1. In8Ga4Sb9P3 [Fmm2, no. 42]: r²SCAN average nearest-neighbor distance around Sb (CN = 4) 2.770 Å